Computed values

Within PBEsol, Sc2In2AlGa3N8 (space group C2/m) is found to have a mean bond length at the Al site for 6-fold coordination of 2.093 Å and a mean bond length at the Ga site for 6-fold coordination of 2.146 Å.
Within PBE, triclinic ordered Al0.5In0.5P3O9 (space group P1) is found to have a mean bond length at the Al site for 6-fold coordination of 1.905 Å.
Within PBEsol, AlRhTa2O8 (space group Imm2) is found to have a mean bond length at the Al site for 6-fold coordination of 1.919 Å.
orthorhombic YSc3AlN5 (space group Imm2) was studied in PBE, where its mean bond length at the Al site for 6-fold coordination equals 2.188 Å.
Within LDA, Y3In3AlGaN8 (space group Cm) is found to have a mean bond length at the Al site for 6-fold coordination of 2.153 Å and a mean bond length at the Ga site for 6-fold coordination of 2.222 Å.